Formula & Symmetry & Case & Theory & Result \\
\hline
MgCd₃Te₂Se₂ & Cmm2 & - & HLE17 & CBM effective mass 0.16 m_0 \\
Ti3Ir2NiInAl2 & Amm2 & - & SevenNet-l3i5 (machine-learned potential) & ΔEf -0.72 eV per atom \\
UCuPO & P4/nmm & (100) surface plane, 7.4 Å film & r2SCAN & density of states within about 0.2 eV of the Fermi energy 0.295 states/eV per atom; spin polarization near EF 80.16 %; largest atomic spin magnetic moment 2.109 Bohr magnetons \\
Fr₃KBr₄ & Cmmm & - & MS0 & mean atomic volume 48.0 A^3/atom \\